Calculated properties

ωB97M-V/SMD//B3LYP-D4 predicts that the third intermediate in the aqueous cleavage of the Ti-O bond of TiF3-OTi(OH)3 (a cluster model of TiO2) by HF2⁻ (3 further explicit waters, etchant at 1 mol/L, a path on which the metal first binds the new group; at this point: with the bond whole and a new group other than water on the metal) has a Ti–O(leaving group) Wiberg bond index of 0.36, a q_IAO(central Ti) of 1.65 e and a leaving-oxygen IAO charge of -0.79 e.
ωB97M-V/SMD//B3LYP-D4 predicts that the first intermediate species in the mechanism by which HF2⁻ splits the Ti–O linkage of TiF3–OTi(OH)3 (a molecular cluster model of TiO2) in water (3 further explicit waters, etchant at 1 mol/L, a path on which the metal first binds the new group; at this point: with the bond whole and a new group other than water on the metal) has a Ti–O(leaving group) Wiberg bond index of 1.14, a q_IAO(central Ti) of 1.63 e and a leaving-oxygen IAO charge of -0.72 e.
ωB97M-V/SMD//B3LYP-D4 predicts that the TiO2 model cluster Ti(OH)2F-OTi(OH)3 at the second transition state of its titanium–oxygen bond scission by H3PO4 in aqueous medium (3 further explicit waters, etchant at 1 mol/L, a path on which the metal first binds the new group; at this point: H transfer) has a Ti–O(leaving group) Wiberg bond index of 0.53, a q_IAO(central Ti) of 1.47 e and a leaving-oxygen IAO charge of -0.78 e.
ωB97M-V/SMD//B3LYP-D4 gives the second intermediate of Ti-O bond breaking in the aqueous etching of TiO2 by H3PO4 (modeled with the TiF3-OTi(OH)3 cluster) (3 further explicit waters, etchant at 1 mol/L, a path on which the metal first binds the new group; at this point: with the bond whole and a new group other than water on the metal) a Ti–O(leaving group) Wiberg bond index of 0.39, a q_IAO(central Ti) of 1.62 e and a leaving-oxygen IAO charge of -0.77 e.
ωB97M-V/SMD//B3LYP-D4 predicts that the third transition state in the aqueous cleavage of the Ti-O bond of Ti(OH)3-OTi(OH)3 (a cluster model of TiO2) by H2O2 (keeping its O-O bond) (3 further explicit waters, etchant at 1 mol/L, a path on which the metal first binds the new group; at this point: Ti-O forms and H transfer) has a Ti–O(leaving group) Wiberg bond index of 0.70, a q_IAO(central Ti) of 1.47 e, a leaving-oxygen IAO charge of -0.77 e and a Ti-O Wiberg bond order (forming bond) of 0.50.
ωB97M-V/SMD//B3LYP-D4 predicts that the first reaction intermediate formed when HCl breaks the Ti-O bond of Ti(OH)3-OTi(OH)3 (a model cluster for TiO2) in water (3 further explicit waters, etchant at 1 mol/L, its parts already together, a path on which the metal first binds the new group; at this point: with the bond whole and a new group other than water on the metal) has a Ti–O(leaving group) Wiberg bond index of 0.91, a q_IAO(central Ti) of 1.43 e, a leaving-oxygen IAO charge of -0.71 e and a Wiberg bond index of the newly formed Ti–Cl bond of 0.60.
ωB97M-V/SMD//B3LYP-D4 predicts that the first transition state in the aqueous cleavage of the Ti-O bond of Ti(OH)3-OSi(OH)3 (a cluster model of a silicate of Ti) by HF (3 further explicit waters, etchant at 1 mol/L, a path on which the metal first binds the new group; at this point: Ti-F forms and H transfer) has a Ti–O(leaving group) Wiberg bond index of 0.84, a q_IAO(central Ti) of 1.53 e, a leaving-oxygen IAO charge of -0.92 e and a Ti-F Wiberg bond order (forming bond) of 0.03.
ωB97M-V/SMD//B3LYP-D4 predicts that the first reaction intermediate formed when H3PO4 breaks the Ti-O bond of Ti(OH)3-OTi(OH)3 (a model cluster for TiO2) in water (3 further explicit waters, etchant at 1 mol/L, a path on which the metal first binds the new group; at this point: with the bond whole and a new group other than water on the metal) has a Ti–O(leaving group) Wiberg bond index of 0.70, a q_IAO(central Ti) of 1.44 e and a leaving-oxygen IAO charge of -0.76 e.
ωB97M-V/SMD//B3LYP-D4 gives the third TS of the aqueous TiF3-OTi(OH)3 + HCl reaction (Ti-O bond-breaking pathway, cluster model of TiO2) (3 further explicit waters, etchant at 1 mol/L, its parts already together, a path on which the metal first binds the new group; at this point: Ti-O breaks) a Ti–O(leaving group) Wiberg bond index of 0.03, a q_IAO(central Ti) of 1.53 e and a leaving-oxygen IAO charge of -0.76 e.
ωB97M-V/SMD//B3LYP-D4 predicts that Ti(OH)3-OTi(OH)3(aq) (pre-attack state, target bond denoted by the dash) has a Ti–O(leaving group) Wiberg bond index of 0.99, a q_IAO(central Ti) of 1.53 e, a leaving-oxygen IAO charge of -0.75 e, a highest occupied orbital eigenvalue ε_H of -11.124 eV and a lowest unoccupied MO energy (orbital may be spatially diffuse) of 0.459 eV.